{"compound": "solid La2(C4H14NSi2)6 (C4H14NSi2 has SMILES C[SiH](C)[N-][SiH](C)C)", "system": "molecular solid crystallizing in P-1, primitive cell containing 2 formula units", "method": "rev-vdW-DF2", "d_avg(La–N) [Å]": 2.508, "mean bridged La-La distance [Å]": 3.914, "shortest C···H contact between neighbouring molecules [Å]": 2.73, "shortest intermolecular H···H distance [Å]": 2.16, "shortest Si···H contact between neighbouring molecules [Å]": 3.21}
{"compound": "zinc-blende GaP", "space_group": "F-43m", "system": "Au on Ga's site, net spin 2 μB at charge 0 and 1 μB at charge -1", "method": "HISS", "remark": "the spin is unsure; such barriers missed their lab check, and real ones can be far lower", "Marcus barrier for hole capture in charge state -1 [eV]": 0.40}
{"compound": "RuAl", "space_group": "Pm-3m", "system": "Zr-on-Ru substitution (Zr_Ru)", "method": "RPBE + defect scattering theory", "remark": "not checked against measurements; may not be converged with the cell's size", "dρ_0/dc (c → 0) [μΩ cm per at.%]": 9.34}
{"compound": "clean Ir(111) surface", "system": "surface Ir atom (bonded to H and 9 Ir, and to P of the adsorbate; 0.2 Å above the adsorbate-free surface's top heavy atom) beside reacted PH3 (split into PH2 (on Ir) and H (on Ir)), at a coverage of 0.98/nm²", "method": "r²SCAN on r²SCAN+rVV10 geometries", "remark": "other products may be lower", "net Bader charge of the iridium atom in the ground state [e]": -0.10, "QTAIM charge of Ir in the presence of the core hole, including the hole's charge [e]": -0.24}